When a surface Ta atom (bonded to 3 N, and to N and F of the adsorbate; 0.3 Å above the adsorbate-free surface's top heavy atom) beside reacted NF3 (split into N (on Ta) and 3 × F (on Ta)) on bare cubic TaN(100), distorted (coverage 0.65 per nm²) is calculated with PBEsol ΔSCF on r²SCAN+rVV10 geometries (remark: its lab check passed, but had no case like this; the thin slab distorts; the surface is metastable, as it has a lower form; the slab is probably too thin, so it may be 0.4 eV off; its calibration, in a metal, may not carry over; other products may be lower), the binding energy Eb of the tantalum 4f7/2 level with respect to the Fermi energy after calibration to one experimental line is 24.60 eV.